wurtzite GaN (P6_3mc), magnesium-on-gallium substitution (Mg_Ga), defect charge -1, conc. 1E20 cm-3, w/o free-carrier scattering, directional avg. / PBEsol (partly with r2SCAN force constants) + T-matrix and Boltzmann transport (remark: the same calculation in r2SCAN missed its lab check on dopants that give free carriers; the defect's scattering is probably a little low) / κ_lat at 300 K with the defect modeled as a pure force-constant perturbation 179 W/mK
beta-Si3N4 (P6_3/m), carbon interstitial (C_i), net spin moment: 1 μB for charge +1, 2 μB for charge 0, metastable defect configuration for charge +1 / HISS (remark: this method missed its lab check) / trap level E_t − E_v (+1/0) 1.53 eV / donor ionization energy (+1/0) 5.09 eV
dissociation of adsorbed Ru(CH2C(CH)CH2) into Ru* and CH2C(CH)CH2* on Ru(10-11) / harmonic transition-state theory on rev-vdW-DF2 (remark: this method missed its lab check on barriers; the saddle is mainly another motion than the bond's breaking) / base-10 logarithm of the forward reaction rate constant in s⁻¹ at 200 °C 4.4 / base-10 logarithm of the forward reaction rate constant in s⁻¹ at 300 °C 6.0 / base-10 logarithm of the forward reaction rate constant in s⁻¹ at 400 °C 7.1 / log10(k_rev/s⁻¹) at 300 °C, per site at unit coverages 6.1
Si0.5Ge0.5(100)-(2×1), with one H on each dimer atom, etch step (*Si)2(*SiH)Ge(OH) + H2O(g) + H2O(g) → (*Si)(*SiH)Ge(OH)2 + *SiH + H2O(g) (H2O breaking the Ge-Si back bond, with a second H2O as the proton's relay), at the Ge that starts bonded to O at 1.81, Si at 2.40, Si at 2.41 and Si at 2.46 Å, whose 2.41 Å bond breaks, 1.22 nm² cell / HSE06-D3(BJ)//r2SCAN+rVV10 (remark: its k-points omit Γ, so the gap may be too wide; one random arrangement of the alloy) / calculated HOMO–LUMO gap of the thin slab before the step, including surface states 2.05 eV / highest occupied level of the slab relative to the vacuum level before reaction -5.34 eV / pre-reaction lowest unoccupied energy level of the slab with respect to vacuum -3.29 eV / calculated gap between the highest occupied and lowest unoccupied levels of the thin slab at the TS, including surface states 2.01 eV / calculated post-step slab gap (thin slab, incl. surface states, free of gaseous products) 2.16 eV / highest occupied orbital energy ε_HOMO of the slab relative to E_vac (post-step, any volatile product removed) -5.34 eV